Simulation summary

At the DFT-r2SCAN level, CsMnTe$_2$ (space group #119) shows a heat of formation of -0.8 eV atom⁻¹.